PbLa7GaAl7O24 in R3 by r²SCANh → theoretical band gap 1.50 eV
Sn7Ba6S20 in C2/c by DFT-HSE06 → theoretical band gap 2.57 eV
BiLu4Sb3 in Pm-3m by r²SCAN+rVV10 → theoretical band gap 0.00 eV
LuLaSb in I4/mmm by DFT-r2SCAN → theoretical band gap 0.00 eV
FeMn2N3 in P63/mmc by DFT-r2SCAN → theoretical band gap 0.00 eV
HfCl2 in P63/mmc by r²SCAN+D4 → theoretical band gap 1.00 eV
Cs2LiAlAs2 in Ibam by an optimally tuned hybrid with spin-orbit coupling → theoretical band gap 2.48 eV
Zn6La12CsGe5AsO13 in P21/m by DFT-HSE06 → theoretical band gap 0.44 eV
Mn7Ge3O20 in Cm by DFT-HSE06 → theoretical band gap 3.34 eV
Sc2AuAgO4 in P-6m2 by DFT-HSE06 → theoretical band gap 2.67 eV
Mn14CuS14At in I-4 by r²SCAN+U → theoretical band gap 2.03 eV
MgBa2H2O2 in I4/mmm by DFT-HSE06 → theoretical band gap 4.08 eV
Zn2O3H3Cl in Pnma by DFT-HSE06 → theoretical band gap 4.81 eV
CaTi2O5 in P21 by DFT-HSE06 → theoretical band gap 3.16 eV
GeSi7 in I-42m, start: r²SCAN by GW (G₀W₀@r²SCAN) → theoretical band gap 1.24 eV
ZrTh3O8 in Pm-3m by DFT-HSE06 → theoretical band gap 5.12 eV
ZnMg5N4 in Pmmn by DFT-HSE06 → theoretical band gap 2.06 eV
Hf4Si5Se in Cmcm by DFT-r2SCAN → theoretical band gap 0.00 eV
In4Li3N4 in R3m by DFT-HSE06 → theoretical band gap 1.06 eV
Sb2SiSe4 in P42/m by DFT-HSE06 → theoretical band gap 2.33 eV
AlIn3Tl4S8 in Cc by DFT-HSE06 → theoretical band gap 2.58 eV
BiO4N in Cmme by DFT-HSE06 → theoretical band gap 3.26 eV
Nb3F7 in Cmce by r²SCAN+rVV10 → theoretical band gap 1.40 eV
GaAgSi3H2Br3 in P-1 by DFT-HSE06 → theoretical band gap 2.73 eV